Computed values

Ti:HfO$_2$ in the antipolar Pbca phase, 6.25 cation% Ti, in-plane cell vectors of the polar phase's (001) plane scaled by +2% biaxial strain, own orientation of lowest energy, one special quasi-random Hf$_{30}$Ti$_2$O$_{64}$ cell
functional: HSE06 on r2SCAN+rVV10 geometries
remark: not checked against measurements
calculated E$_{gap}$ (counting any defect levels): 4.62 eV